DFT results

Q: What does r²SCAN give for an O atom (bonded to 2 In and 2 Zn; 3.13 Å from the defect) at interstitial H (charge -1; as H on metal; nearest metals In at 1.8 Å, In at 2.8 Å, Ga at 3.0 Å, Zn at 3.2 Å and In at 3.3 Å) in a-InGaZnO₄ (low density, 5.24 g/cc) (remark: such values missed their lab check; a learned potential made the glass; usually not the lowest form at this charge; includes a lasting rearrangement of the glass)?
A: The quadrupole coupling C_Q of ¹⁷O is 5.67 MHz and the field-gradient asymmetry η is 0.23.

Q: What does HSE06 on r²SCAN geometries give for an O atom (bonded to 4 In; 3.22 Å from the defect) at interstitial H (charge -1; as H on metal; nearest metals Zn at 1.7 Å, Zn at 1.7 Å, Zn at 1.8 Å, In at 2.9 Å and Zn at 3.3 Å) in a-InGaZnO (In:Ga:Zn = 5:1:6) (remark: such values missed their lab check; a learned potential made the glass; usually not the lowest form at this charge; includes a lasting rearrangement of the glass)?
A: The quadrupole coupling C_Q of ¹⁷O is -1.25 MHz.

Q: What does HSE06 on r²SCAN geometries give for an O atom (bonded to 2 In and 2 Ga; 3.63 Å from the defect) at interstitial H (charge +1; as a hydroxyl; nearest metals Ga at 2.4 Å, Ga at 2.5 Å, In at 2.5 Å, In at 2.6 Å and Ga at 3.1 Å) in a-InGaO (In:Ga = 1:1) (remark: such values missed their lab check; a learned potential made the glass)?
A: The quadrupole coupling C_Q of ¹⁷O is 1.47 MHz.

Task: estimate the LAK on r²SCAN geometries result for an O atom (bonded to 4 In at 2.17 to 2.27 Å) in amorphous In₂O₃ (a-In₂O₃) (pristine structure from quench run 4) (remark: such values missed their lab check; a learned potential made the glass).
Answer: quadrupole coupling C_Q of ¹⁷O 2.49 MHz

Q: What does LAK on r²SCAN geometries give for an O atom (bonded to 4 In at 2.10 to 2.33 Å) in a-InGaZnO (In:Ga:Zn = 4:1:1) (pristine structure from quench run 2) (remark: such values missed their lab check; a learned potential made the glass; the sign means little, as η is near 1)?
A: The quadrupole coupling C_Q of ¹⁷O is 2.13 MHz.

Task: estimate the LAK on r²SCAN geometries result for an O atom (bonded to 4 Zn; 2.70 Å from the defect) at interstitial H (charge -1; as H on metal; nearest metals Zn at 1.7 Å, Zn at 1.7 Å, Zn at 2.9 Å, In at 2.9 Å and Zn at 3.1 Å) in amorphous In-Zn oxide (In:Zn = 1:3) (remark: such values missed their lab check; a learned potential made the glass; usually not the lowest form at this charge).
Answer: quadrupole coupling C_Q of ¹⁷O 3.22 MHz

Q: What does LAK on r²SCAN geometries give for an O atom (bonded to 2 In and 2 Zn; to 2 In and 1 Zn without the defect; 3.82 Å from the defect) at interstitial H (charge -1; as a hydroxyl; nearest metals In at 2.7 Å, In at 2.7 Å, In at 2.9 Å, In at 3.1 Å and Zn at 3.1 Å) in a-InZnO (In:Zn = 1:1) (remark: such values missed their lab check; a learned potential made the glass; it may ionize in a larger cell; metals trap two of the electrons, and in HSE06 such forms are almost never as stable as charge +1; includes a lasting rearrangement of the glass; the sign means little, as η is near 1)?
A: The quadrupole coupling C_Q of ¹⁷O is 2.21 MHz.

Q: What does LAK on r²SCAN geometries give for an O atom (bonded to 4 In; to 3 In without the defect; 2.79 Å from the defect) at an O vacancy (charge 0; the missing O was bonded to 3 In and 1 Ga; nearest metals Ga at 1.8 Å, In at 2.0 Å, In at 2.4 Å, In at 2.5 Å and Ga at 3.5 Å) in a-InGaZnO (In:Ga:Zn = 2:1:2) (remark: such values missed their lab check; a learned potential made the glass)?
A: The quadrupole coupling C_Q of ¹⁷O is -3.28 MHz.

Q: What does LAK on r²SCAN geometries give for an O atom (bonded to 2 In, 1 Ga and 1 Zn at 1.93 to 2.17 Å) in amorphous In-Ga-Zn oxide (In:Ga:Zn = 4:2:3) (defect-free, quenched sample 6) (remark: such values missed their lab check; a learned potential made the glass; the sign means little, as η is near 1)?
A: The quadrupole coupling C_Q of ¹⁷O is 2.29 MHz.

Task: estimate the HSE06 on r²SCAN geometries result for an O atom (bonded to 3 In at 2.12 to 2.23 Å) in amorphous In-Zn oxide (In:Zn = 2:1) (defect-free, quenched sample 1) (remark: such values missed their lab check; a learned potential made the glass).
Answer: quadrupole coupling C_Q of ¹⁷O 4.16 MHz

Task: estimate the LAK on r²SCAN geometries result for an O atom (neighbours Ga at 1.83 Å (which has 3 O), Ga at 1.94 Å (4 O), Zn at 2.07 Å (4 O); 1.97 Å from the defect) at an O vacancy holding one H (charge +1; as H on metal; the missing O was bonded to 3 Ga; nearest metals Ga at 1.7 Å, Ga at 1.9 Å, Ga at 2.0 Å, Zn at 3.5 Å and Zn at 3.5 Å) in a-InGaZnO (In:Ga:Zn = 1:3:2) (remark: such values missed their lab check; a learned potential made the glass).
Answer: quadrupole coupling C_Q of ¹⁷O 6.04 MHz and field-gradient asymmetry η 0.30

Q: What does r²SCAN give for an O atom (bonded to 4 In; 3.51 Å from the defect) at an O vacancy holding one H (charge +1; as H on metal; the missing O was bonded to 4 In; nearest metals In at 2.2 Å, In at 2.2 Å, In at 2.3 Å, In at 2.3 Å and In at 3.4 Å) in amorphous In-Ga-Zn oxide (In:Ga:Zn = 10:1:1) (remark: such values missed their lab check; a learned potential made the glass)?
A: The quadrupole coupling C_Q of ¹⁷O is 1.98 MHz and the field-gradient asymmetry η is 0.81.

Q: What does LAK on r²SCAN geometries give for an O atom (bonded to 2 Ga and 1 Zn; to 2 Ga and 2 Zn without the defect; 2.39 Å from the defect) at interstitial H (charge -1; as a hydroxyl; nearest metals Ga at 2.4 Å, Zn at 2.4 Å, Zn at 2.7 Å, Zn at 3.1 Å and Zn at 3.2 Å) in a-GaZnO (Ga:Zn = 1:1) (remark: such values missed their lab check; a learned potential made the glass; metals trap two of the electrons, and in HSE06 such forms are almost never as stable as charge +1; includes a lasting rearrangement of the glass)?
A: The quadrupole coupling C_Q of ¹⁷O is -3.76 MHz.

Task: estimate the HSE06 on r²SCAN geometries result for an O atom (bonded to 3 In and 1 Zn; 3.79 Å from the defect) at interstitial H (charge +1; as a hydroxyl; nearest metals In at 2.4 Å, In at 2.5 Å, In at 2.6 Å, Ga at 3.1 Å and In at 3.1 Å) in amorphous In-Ga-Zn oxide (In:Ga:Zn = 3:1:1) (remark: such values missed their lab check; a learned potential made the glass).
Answer: quadrupole coupling C_Q of ¹⁷O 2.00 MHz

Task: estimate the LAK on r²SCAN geometries result for an O atom (bonded to 1 In and 2 Ga; to 2 In and 2 Ga without the defect; 3.28 Å from the defect) at an O vacancy holding one H (charge -1; as H on metal; the missing O was bonded to 2 In, 1 Ga and 1 Zn; nearest metals In at 2.1 Å, Zn at 2.1 Å, Ga at 2.1 Å, In at 2.2 Å and Zn at 3.3 Å) in a-InGaZnO (In:Ga:Zn = 2:1:3) (remark: such values missed their lab check; a learned potential made the glass; metals trap two of the electrons, and in HSE06 such forms are almost never as stable as charge +1; includes a lasting rearrangement of the glass; the sign means little, as η is near 1).
Answer: quadrupole coupling C_Q of ¹⁷O -2.77 MHz

Task: estimate the HSE06 on r²SCAN geometries result for an O atom (bonded to 3 Ga at 1.85 to 2.15 Å) in amorphous Ga₂O₃ (a-Ga₂O₃) (pristine structure from quench run 2) (remark: such values missed their lab check; a learned potential made the glass).
Answer: quadrupole coupling C_Q of ¹⁷O 6.59 MHz

Q: What does HSE06 on r²SCAN geometries give for an O atom (bonded to 2 In, 1 Ga and 1 Zn; 3.83 Å from the defect) at interstitial H (charge -1; as a hydroxyl; nearest metals In at 2.6 Å, In at 2.6 Å, Ga at 2.6 Å, In at 3.0 Å and In at 3.1 Å) in a-InGaZnO (In:Ga:Zn = 2:1:1) (remark: such values missed their lab check; a learned potential made the glass; it may ionize in a larger cell; metals trap two of the electrons, and in HSE06 such forms are almost never as stable as charge +1; includes a lasting rearrangement of the glass; the sign means little, as η is near 1)?
A: The quadrupole coupling C_Q of ¹⁷O is 4.43 MHz.

Q: What does r²SCAN give for an O atom (bonded to 1 In, 1 Ga and 2 Zn; 2.74 Å from the defect) at an O vacancy holding one H (charge +1; as H on metal; the missing O was bonded to 2 Ga and 1 Zn; nearest metals Ga at 1.7 Å, Ga at 1.9 Å, Zn at 2.0 Å, In at 3.2 Å and Zn at 3.4 Å) in a-InGaZnO (In:Ga:Zn = 1:1:2) (remark: such values missed their lab check; a learned potential made the glass)?
A: The quadrupole coupling C_Q of ¹⁷O is -2.73 MHz and the field-gradient asymmetry η is 0.78.

Task: estimate the LAK on r²SCAN geometries result for an O atom (bonded to 3 Ga at 1.85 to 1.92 Å) in a-InGaO (In:Ga = 1:5) (pristine structure from quench run 1) (remark: such values missed their lab check; a learned potential made the glass).
Answer: quadrupole coupling C_Q of ¹⁷O 4.35 MHz

Task: estimate the LAK on r²SCAN geometries result for an O atom (bonded to 3 In and 1 Ga; 3.85 Å from the defect) at interstitial H (charge -1; as H on metal; nearest metals In at 1.8 Å, In at 2.2 Å, In at 2.5 Å, In at 3.0 Å and In at 3.2 Å) in a-InGaO (In:Ga = 2:1) (remark: such values missed their lab check; a learned potential made the glass; usually not the lowest form at this charge; includes a lasting rearrangement of the glass).
Answer: quadrupole coupling C_Q of ¹⁷O -1.09 MHz

Q: What does HSE06 on r²SCAN geometries give for an O atom (neighbours In at 2.12 Å (which has 5 O), In at 2.15 Å (6 O), In at 2.31 Å (5 O), In at 2.33 Å (5 O); 2.76 Å from the defect) at an O vacancy holding one H (charge +1; as H on metal; the missing O was bonded to 3 In and 1 Ga; nearest metals In at 2.0 Å, In at 2.2 Å, In at 2.3 Å, Ga at 2.9 Å and In at 3.7 Å) in a-InGaO (In:Ga = 3:1) (remark: such values missed their lab check; a learned potential made the glass)?
A: The quadrupole coupling C_Q of ¹⁷O is 2.81 MHz and the field-gradient asymmetry η is 0.58.